At the HSE06 on r2SCAN geometries level, an O atom (bonded to 2 In, 1 Ga and 1 Zn at 1.91 to 2.26 Å) in amorphous phase of In-Ga-Zn-O with 2:3:1 cation stoichiometry (defect-free, quenched sample 5) (remark: such values missed their lab check; a learned potential made the glass) shows a C_Q(¹⁷O) of -2.77 MHz.
At the r²SCAN level, an O atom (bonded to 1 In and 3 Zn; 3.91 Å from the defect) at interstitial H (charge -1; as a hydroxyl; nearest metals Zn at 2.3 Å, In at 2.4 Å, Zn at 2.5 Å, Zn at 2.6 Å and In at 3.1 Å) in amorphous In-Zn oxide (In:Zn = 1:2) (remark: such values missed their lab check; a learned potential made the glass; it may ionize in a larger cell; metals trap two of the electrons, and in HSE06 such forms are almost never as stable as charge +1; includes a lasting rearrangement of the glass; the sign means little, as η is near 1) shows a C_Q(¹⁷O) of 2.44 MHz and an electric field gradient asymmetry parameter of 0.92.